r²SCAN molecular dynamics predicts that one impact of a neutral 25 eV Ar atom on Si(111), with one CH3 on each top Si atom (incident along the normal, on a line that passes 1.03 Å from H 2.3 Å above the top and 1.30 Å from H 2.3 Å above the top, slab at 0 K) (remark: one trajectory, not a mean) has a largest kinetic energy acquired by a recoiling H atom of the target of 1.13 eV.